Calculated properties

Within DFT-LDA, Cs6OI4 (R-3c) (remark: doubtful) is found to have an orientationally averaged effective hole mass (harmonic average) of 8.890 m0.
Within DFT (PBE), an ultrathin sheet of BiAsSe2Te is found to have a cell length a of 4.078 Å, an average nearest-neighbor distance of 2.824 Å and a thickness between the outermost atoms of 7.065 Å.
Within PW91, rhombohedral NbMoCo10 (R-3, no. 148) is found to have a total magnetic moment per atom of 0.8 μB/atom.
Within SCAN, MoAs (I41md) is found to have an average DOS within approximately ±0.2 eV of the Fermi level of 0.629 states/eV per atom and a mean magnitude of the group velocity on the Fermi surface of 3.811 10⁵ m/s.
Within PET-OMAD-S (machine-learned potential), monoclinic Hf2Ta5N7 (C2/m, no. 12) (remark: without LO-TO splitting) is found to have a highest optical phonon frequency at Γ of 638 cm-1.
Pb2SO5 (C2/m) was studied in DFT (PBEsol), where its formation energy from the elements equals -1.5 eV per atom. Measurements on it find a formation enthalpy of -1182 kJ/mol (298 K).
Within DFT-LDA, hexagonal CoSb6Te2 (P-62m, no. 189) (external pressure of 3 GPa) is found to have a density of states at the Fermi energy of 0.627 states/eV per atom.
orthorhombic Ga7P6As (Imm2, no. 44) (under uniaxial strain of +1% in the [100] direction) was studied in MACE-MPA-0 (machine-learned potential), where its E_strain equals 0.726 meV per atom and its uniaxial stress σ (positive in tension) equals 1.088 GPa.
Within DFT (PBEsol), rock-salt VC (Fm-3m) is found to have a K0 of 329 GPa.
Zn2SSe (Pmn21) was studied in Stillinger-Weber (force field) (remark: without LO-TO splitting), where its highest optical phonon frequency at Γ equals 452 cm-1.
Within SevenNet-0 (machine-learned potential), rhombohedral Ga5Al2PAs6 (R3m, no. 160) is found to have a formation energy from the elements of -0.4 eV per atom.
monoclinic TaNbO5 (Pm, no. 6) (under uniaxial strain of -1.5% in the [001] direction) was studied in DFT (PBE), where its E_strain equals 1.367 meV per atom and its uniaxial stress σ (positive in tension) equals -1.895 GPa.